Calculated properties

## Ga2TeSe4 (I4/m)
r2SCAN and r2SCAN+rVV10 results
ωLO,max: 269 cm⁻¹